{"compound": "Sc3HfZr2Ni6", "space_group": "C2/m", "system": "+2% biaxial strain in the (001) plane", "method": "HISS", "electronic DOS in a window of about ±0.4 eV centered on the Fermi energy [states/eV per atom]": 0.484, "energy relative to the unstrained structure [meV/atom]": 5.924, "average in-plane stress (tensile positive) [GPa]": 2.993}
{"compound": "Fe3GaSi2", "space_group": "P6/mmm, no. 191", "system": "(0001) plane strained biaxially by +0.8%", "method": "r²SCAN", "electronic DOS in a window of about ±0.4 eV centered on the Fermi energy [states/eV per atom]": 0.357, "largest normal-mode wavenumber at the simulation cell's Brillouin-zone center [cm⁻¹]": 451.4, "maximum local spin moment [μ_B]": 2.067, "energy relative to the unstrained structure [meV/atom]": 1.774, "average in-plane stress (tensile positive) [GPa]": 2.657}